DFT results

HgMgSe2 in R3m was studied in PBEsol (remark: without LO-TO splitting), where its highest optical phonon frequency at Γ equals 270 cm^-1. Within PBEsol, PtS in P42/mmc (-1.5% biaxial strain in the (001) plane) (remark: without LO-TO splitting) is found to have a highest optical phonon frequency at Γ of 478 cm^-1. TaWMo2 in Fm-3m was studied in PET-MAD-S 1.6 (machine-learned potential) (remark: without LO-TO splitting), where its highest optical phonon frequency at Γ equals 215 cm^-1. Within r2SCAN, HfVMoC2 in R3m (remark: without LO-TO splitting) is found to have a highest optical phonon frequency at Γ of 668 cm^-1.